First-principles data

Calculations on interstitial N in B-Nb2O5 in C2/c with DD-RSH-CAM (remark: this charge state isn't settled) yield a distance from the N atom to its nearest neighbour, O (charge +3) of 1.23 Å, a distance from the N atom to its nearest neighbour, O (charge 0) of 1.26 Å, a distance from the N atom to its nearest neighbour, O (charge -1) of 1.28 Å and a distance from the N atom to its nearest neighbour, Nb (charge -3) of 2.11 Å.
Calculations on gaseous SiCl2(NHMe2) (name: dichloro(dimethylamine)silicon) with binary-encounter-Bethe (BEB) theory on G0W0 levels//ωB97X-D3(BJ) (remark: not checked against measurements) yield a total electron-impact ionization cross section at 70 eV of 19.3 Å², a total electron-impact ionization cross section at 100 eV of 18.4 Å², a total electron-impact ionization cross section at 200 eV of 14.1 Å², a total electron-impact ionization cross section at 500 eV of 8.07 Å² and a total electron-impact ionization cross section at 1000 eV of 4.84 Å².
With r²SCAN+rVV10, we obtain for the removal of one surface atom as GeBr4(g) on initially bare rutile GeO2(110), after replacing 3.7 O per nm² by 2 Br each (1.07 nm² cell) (remark: not checked against measurements; a rebuilt layer, which a real surface needn't reach; an upper bound; sensitive to the slab's thickness; this coverage is unstable against its neighbours, or a lower structure was missed) a removal energy (at the easiest site found, with any ligands taken from the surface) of 1.07 eV.
With LAK on r²SCAN geometries, we obtain for an H atom (of a hydroxyl; nearest O at 0.981 and 1.97 Å; its O has Ga at 1.93 Å (which has 4 O), Zn at 1.95 Å (4 O)) at an O vacancy holding two H (charge +2; as one H on metal and a hydroxyl; the missing O was bonded to 2 Ga and 1 Zn; nearest metals Ga at 1.9 Å, Ga at 2.2 Å, Zn at 2.6 Å, Ga at 3.0 Å and Ga at 3.6 Å) in amorphous multicomponent oxide with In, Ga and Zn cations in a mole ratio of 1:4:1 (remark: such values missed their lab check, which had only other elements; a learned potential made the glass) a quadrupole coupling C_Q of ²H of 0.247 MHz and a field-gradient asymmetry η of 0.06.
Calculations on SiH3CH3 adsorbed on Co/Si-terminated CoSi(100) precovered with 3.2 Me-amd per nm² (1.56 nm² cell, Me-amd: N,N'-dimethylacetamidinate) with RPBE//rev-vdW-DF2 (remark: the same calculation in rev-vdW-DF2 missed its lab check on clean surfaces; it may split as it lands; the layer has a lower arrangement that the search missed) yield an adsorption energy (negative if bound) of 0.82 eV.
Calculations on Si-C bond oxidation of SiF3-CH2SiH3 (cluster model for SiC or SiCO) by aqueous HO2⁻ (3 further explicit waters, etchant at 1 mol/L, multistep oxidation) with PBE0-D3(BJ)/SMD//B3LYP-D4 (remark: this method missed its lab check) yield a Gibbs energy barrier at 25 °C (largest rise from the reactants or any minimum reached first, even off the path) of 122.5 kJ/mol and a log10 of the Eyring rate per bond in s⁻¹ (25 °C, 1 mol/L of etchant) of -8.7.
With rev-vdW-DF2, we obtain for Mo in place of one Si atom in the top plane of the Mo/Si-terminated tetragonal MoSi2(110) surface a height of Mo above the clean surface's top atoms of 0.18 Å, a displacement of Mo from the lattice site of 0.18 Å, a distance from Mo to the nearest Si of 2.58 Å, a distance from Mo to the nearest Mo of 2.63 Å, a Bader charge of Mo of 0.28 e and a largest displacement of a host atom of 0.11 Å.
With r²SCAN ΔSCF on r²SCAN+rVV10 geometries, we obtain for a surface N atom (bonded to 3 Ti, and to Zn of the adsorbate; level with the adsorbate-free surface's top heavy atom) beside the adsorbed product of the step N-H* + ZnEt2 → N-ZnEt* + C2H6 on NH-terminated TiN(111) (1 ML of NH on the sites of the next N layer) (coverage 1.08 per nm²) (remark: its lab check passed, but had no case like this; an idealized termination; the product may have lower forms) a core-level N 1s binding energy (from the Fermi level, calibrated to one measured line) of 396.04 eV, a core-level N 1s binding-energy shift (relative to the substrate's own line) of -1.18 eV, an initial-state part of the N 1s shift (relative to the substrate's own line) of -1.16 eV and a final-state (screening) part of the N 1s shift (relative to the substrate's own line) of -0.02 eV.
With r²SCAN+rVV10, we obtain for a surface O atom (bonded to 3 La, and to Si of the adsorbate; 0.7 Å above the adsorbate-free surface's top heavy atom; one of 2 alike) beside reacted Si2Cl6 (split into Cl4Si2 (on La and O) and 2 × Cl (on La)) on La2O3(0001) (hexagonal phase, clean surface) (coverage 0.83 per nm²) (remark: other products may be lower) a shortest bond length O-La of 2.55 Å, a longest bond length O-La of 2.73 Å and a bond length O-Si (to the adsorbate) of 1.62 Å.
Calculations on an ordered monolayer of the phosphonic acid C4H11O3P (R-PO(OH)2 → RPO3H* + ½ H2, R = butyl) on bare (111)-oriented palladium surface (4.36 molecules per nm², 2 per cell) with r²SCAN+rVV10 on rev-vdW-DF2 geometries (remark: not checked against measurements; r2SCAN+rVV10's magnetism here may be an artefact) yield a reaction energy per molecule (from the uncoated surface and the gas, negative if favourable) of -1.44 eV and a work function of the uncoated surface of 5.34 eV.
With r²SCAN with half a core hole, we obtain for a hydroxyl's O at interstitial H (charge +1) in amorphous multicomponent oxide with In, Ga and Zn cations in a mole ratio of 5:1:6 (remark: such values missed their lab check; a learned potential made the glass; some sites aren't minima in HSE06; some sites include a lasting rearrangement of the glass) a centroid of the O K-edge absorption (over 528 to 548 eV, with 1 eV broadening, calibrated to ZnO's measured peak, mean over the 7 sites where it's bonded to 3 In) of 539.85 eV, a centroid of the O K-edge absorption (over 528 to 548 eV, with 1 eV broadening, calibrated to ZnO's measured peak, mean over the 8 sites where it's bonded to 1 In and 2 Zn) of 539.98 eV, a shift of the onset of the O K-edge absorption (relative to the same atom without the defect, mean over 30 sites) of 2.10 eV, a shift of the onset of the O K-edge absorption (relative to the same atom without the defect, lowest of 30 sites) of 1.05 eV, a shift of the onset of the O K-edge absorption (relative to the same atom without the defect, highest of 30 sites) of 2.72 eV and a scatter (1σ) of the shift of the onset of the O K-edge absorption (over 30 sites) of 0.38 eV.
Calculations on a Ga atom (bonded to 4 O; 2.97 Å from the defect) at interstitial H (charge -1; as H on metal; nearest metals In at 1.7 Å, Ga at 2.3 Å, Ga at 2.7 Å, Ga at 2.9 Å and Ga at 3.0 Å) in amorphous In-Ga oxide (In:Ga = 1:5) with r2SCAN (remark: such values missed their lab check; a learned potential made the glass; usually not the lowest form at this charge; includes a lasting rearrangement of the glass) yield a quadrupole coupling C_Q of ⁷¹Ga of -23.1 MHz and a field-gradient asymmetry η of 0.72.
With LC-ωPBE-D3(BJ)/SMD//B3LYP-D4, we obtain for the aqueous cleavage of the Sn-O bond of SnF3-OSi(OH)3 (a cluster model of a silicate of Sn) by HF (3 further explicit waters, etchant at 1 mol/L, a path on which the metal first binds the new group) (remark: this method missed its lab check; includes the metal's uptake of water; the metal may hold too few waters; forms with a further bridge, which can be much lower, were left out) a Gibbs energy of the product complex relative to the separated reactants (25 °C) of -121.5 kJ/mol.
With r²SCAN on PBEsol geometries, we obtain for antisite disorder in CoAl in Pm-3m, #221 (long-range order parameter 0.51, where 1 is ordered and 0 random, begun with parallel moments) (remark: a cell changed shape, which a film might not allow; this functional tends to overestimate metals' moments) a mean size of an atom's magnetic moment of 0.55 μB and a largest size of an atom's magnetic moment of 2.10 μB.
Calculations on the reaction Ta(CH3)3Cl2* + H* → Ta(CH3)2Cl2* + CH4* on Al-terminated Al3Ta(110) precovered with 17.2 H per nm² (1.4 nm² cell) with rev-vdW-DF2 (remark: this method missed its lab check on clean surfaces' barriers; the surface itself rearranges; the layer rearranges into a higher form than its reference, and a lower one may exist; the barrier may be too high, as the path starts above the reactants' lowest state; the search may have missed a lower arrangement of the layer; may include a further rebuilding of the surface) yield an activation barrier from the separately adsorbed reactants of 2.69 eV.
With HSE06 on r²SCAN geometries, we obtain for an O atom (bonded to 3 In and 1 Ga; 2.82 Å from the defect) at an O vacancy with one H 3.2 Å away (charge -1; as H on metal; the missing O was bonded to 2 In, 1 Ga and 1 Zn; the metals nearest to the vacant site are Ga at 1.5 Å, In at 1.9 Å, In at 2.1 Å, Ga at 3.7 Å and In at 3.8 Å) in amorphous In-Ga-Zn oxide (In:Ga:Zn = 4:1:1) (remark: such values missed their lab check; a learned potential made the glass; it may ionize in a larger cell; metals trap two of the electrons, and in HSE06 such forms are almost never as stable as charge +1; includes a lasting rearrangement of the glass) a quadrupole coupling C_Q of ¹⁷O of -2.49 MHz.
Calculations on perovskite CaTiO3 with 2 K for Ca and 1 O vacancy in 8 formula units (lowest arrangement found, stress-free, space group Pm) with r²SCAN+rVV10 (remark: not checked against measurements) yield a mean bond length of Ca of 2.509 Å, a shortest bond of Ca of 2.336 Å, an effective coordination number of Ca of 8.3, a largest displacement of Ca from its ideal site of 0.27 Å, a mean bond length of K of 2.804 Å and a shortest bond of K of 2.543 Å.
With TASK, we obtain for the O interstitial near the amorphous Al2O3/bixbyite In2O3(001) interface (0.0 Å into the amorphous Al2O3 from interface 2, bonded to 1 Al + 1 In + 1 O at charge +2, bonded to 4 In at charge -2) (remark: one site in one model; the defect moves or rebonds away from this site; its depth differs with its charge; the same calculation in HSE06 missed its lab check) a transition level above valence band of bixbyite In2O3 (0/-2) of 1.84 eV.
With r²SCAN+rVV10, we obtain for a shorted capacitor of wurtzite Al0.67Sc0.33N (0001) between Pt(111) electrodes (8 cation planes thick, ordered alloy with zigzag chains of the rarer cation, fcc Pt strained to fit the film, abrupt single-domain model, with W in place of the metal of the electrode's first plane at its top interface, polarized away from the top interface, at the interface that the polarization points toward) (remark: not checked against measurements) a distance from the film's outermost cations to the electrode's first plane of 2.40 Å, a buckling of the electrode's first plane of 0.09 Å, a Bader charge of the nearer half of the electrode of -6.05 e/nm², a mean Bader charge of the film's outermost N of -2.18 e and a greatest height of the film's N beyond its outermost cations of -0.51 Å.
Calculations on the elementary step Al(CH3)2Cl* → Al(CH3)2* + Cl* on Al3Sc(111) (Al/Sc termination, N(CH3)2 precoverage 4.3 nm⁻²) (1.16 nm² cell) with harmonic transition-state theory on RPBE//rev-vdW-DF2 (remark: the surface itself rearranges; the layer rearranges into a higher form than its reference, and a lower one may exist; an adsorbed state may be short-lived; the barrier may be far too high, as the path may not begin at the reactant's lowest pose; a lower path, on which other bonds change too, may exist; may be too fast, as any rise to the separated fragments isn't counted; the reactant is unbound in this method, so this means little) yield a log10 of the forward rate constant in s⁻¹ (200 °C) of -6.2, a log10 of the forward rate constant in s⁻¹ (300 °C) of -3.0 and a log10 of the forward rate constant in s⁻¹ (400 °C) of -0.8.
Calculations on an O atom (bonded to 3 Ga; 3.35 Å from the defect) at an O vacancy (charge +2; the missing O was bonded to 2 Ga and 1 Zn; nearest metals Zn at 2.4 Å, Ga at 2.5 Å, Ga at 2.8 Å, Ga at 2.9 Å and Zn at 3.3 Å) in amorphous Ga-Zn-O with Ga:Zn = 2:1 with LAK on r²SCAN geometries (remark: such values missed their lab check; a learned potential made the glass) yield a quadrupole coupling C_Q of ¹⁷O of 5.00 MHz.
Calculations on the aqueous oxidation of the Ge-Ge bond of GeH(GeH3)2-GeH3 (a cluster model of germanium) by H2O2 (3 further explicit waters, etchant at 1 mol/L, one-step oxidation) with ωB97M-V/SMD//B3LYP-D4 (remark: this method missed its lab check) yield an electronic energy of the transition state relative to the separated reactants (2 Ge-O bonds form, Ge-Ge breaks and O-O breaks) of 120.0 kJ/mol.
Calculations on the OH⁻-mediated scission of the Si-O bond in Si(OH)3-OH, in water (2 further explicit waters, etchant at 1 mol/L, associative path) with ωB97M-V/SMD//B3LYP-D4 (remark: this method missed its lab check) yield a gas-phase electronic part of the Gibbs energy barrier at 25 °C of 47.3 kJ/mol, a continuum solvation part of the Gibbs energy barrier at 25 °C of 0.9 kJ/mol, a zero-point part of the Gibbs energy barrier at 25 °C of -3.9 kJ/mol, a thermal enthalpy part of the Gibbs energy barrier at 25 °C of -1.3 kJ/mol and an entropic (-TΔS) part of the Gibbs energy barrier at 25 °C of 2.8 kJ/mol.
Calculations on Re_{C} in C in Fd-3m, #227 (charge 0, spin 1/2, about D2d symmetry, nucleus: Re with 12 C at 1.85 to 2.60 Å, part of the defect and with the most spin) with PBEsol on HSE06 geometries (remark: transition-metal guests' couplings missed their lab check; the orbital term is left out, and may be large) yield an axial ¹⁸⁷Re hyperfine coupling b (A∥ = a + 2b) of 195 MHz.
Calculations on CH3CH2CH2N(CH3)CH3 adsorbed on Al-terminated Ni2Al3(10-11) with detailed balance with unit sticking on r²SCAN+rVV10//rev-vdW-DF2 (remark: the same calculation in rev-vdW-DF2 missed its lab check on binding energies) yield a log10 of the desorption rate constant in s⁻¹ (200 °C) of 5.5, a log10 of the desorption rate constant in s⁻¹ (300 °C) of 7.5 and a log10 of the desorption rate constant in s⁻¹ (400 °C) of 9.0.
Calculations on the fourth transition state in the aqueous cleavage of the Ge-O bond of Ge(GeH3)(OH)2-OGeH3 (a cluster model of germanium's native oxide) by HF (3 further explicit waters, etchant at 1 mol/L, associative path; at this point: Ge-O breaks) with B3LYP-D4/C-PCM yield a Ge-O distance (bond to the leaving group) of 2.634 Å and a magnitude of the imaginary frequency of 128 cm-1.
Calculations on one Ca atom on free-standing monolayer 1T-SnS2 with one S vacancy in the upper face with HSE06+rVV10 on r²SCAN+rVV10 geometries (remark: the same calculation in r2SCAN+rVV10 missed its lab check) yield an energy relative to the free atom (at the transition state for passing through) of -2.66 eV and an energy relative to an adatom on the pristine sheet (at the transition state for passing through) of 1.14 eV.
Calculations on H3PO4 attack on the Si-O bond of Si(OH)2-O in the Si(OH)2O(SiH2O)4 ring, a cluster model of SiO2, in water (3 further explicit waters, etchant at 1 mol/L, associative path) with r²SCAN-D4/SMD//B3LYP-D4 (remark: this method missed its lab check) yield a Gibbs energy of the first intermediate relative to the separated reactants (adduct, 25 °C) of 37.2 kJ/mol.
Calculations on an N atom (bonded to 2 C and W, and to Ru of the surface) of intact adsorbed W(NtBu)2(NMe2)2 on bare Ru(0001) (coverage 0.63 per nm²) with RPBE ΔSCF on r²SCAN+rVV10 geometries (remark: its lab check passed, but had no case like this; partly dissociated, with a bond stretched by over 18%; at best metastable, as a reacted form is lower) yield a core-level N 1s binding energy (from the Fermi level, calibrated to one measured line) of 398.09 eV.
With r²SCAN ΔSCF on r²SCAN+rVV10 geometries, we obtain for a C atom (in C5CrO5; bonded to O and Cr; C-O 1.15 Å, C-Cr 1.84 Å) of the adsorbed product of the step Cr(CO)6 → Cr(CO)5* + CO on hydroxylated m-HfO2(-111) slab with 2.3 singly coordinated and 2.3 bridge-bonded OH groups per nm² of surface (coverage 0.76 per nm²) (remark: not checked against measurements; the product may have lower forms) an initial-state part of the C 1s shift (relative to C bonded to O and Cr in gaseous Cr(CO)6) of -0.73 eV.
Calculations on a surface Cu atom (bonded to 8 Cu, and to Cl of the adsorbate; level with the adsorbate-free surface's top heavy atom; one of 6 alike) beside the adsorbed product of the step WCl5 → WCl4* + Cl* on bare Cu(100) (coverage 0.99 per nm²) with r²SCAN ΔSCF on r²SCAN+rVV10 geometries (remark: its lab check passed, but had no case like this; may be in another magnetic state; the product may have lower forms) yield a core-level Cu 2p3/2 binding energy (from the Fermi level, calibrated to one measured line) of 932.16 eV, a core-level Cu 2p3/2 binding-energy shift (relative to the substrate's own line) of -0.64 eV, an initial-state part of the Cu 2p3/2 shift (relative to the substrate's own line) of -0.56 eV and a final-state (screening) part of the Cu 2p3/2 shift (relative to the substrate's own line) of -0.08 eV.
With rev-vdW-DF2, we obtain for an ordered monolayer of the alkyne C8H6 (R-C≡CH → RCC* + ½ H2, R = phenyl) on bare (111)-oriented iridium surface (5.24 molecules per nm², 2 per cell) a mean number of bonds to the surface of 4 per molecule and a mean bond length from the molecule's C to the surface's Ir of 2.07 Å.